We ran HISS on Al on Ga's site with added H near the interface of amorphous SiO2 on amorphous InGaZnO4 (model 2) (4.1 Å into the amorphous InGaZnO4 from interface 1) (remark: one site in one model; not checked against measurements) and found that its energy required to remove the H atom to a free atom, with the Fermi level at the VBM of amorphous InGaZnO4 is 5.92 eV, its detachment energy of hydrogen as a free atom when the Fermi level lies at midgap of amorphous InGaZnO4 is 4.15 eV and its hydrogen binding energy (positive when bound, relative to the free atom) for E_F at the bottom of the conduction band of amorphous InGaZnO4 is 2.37 eV.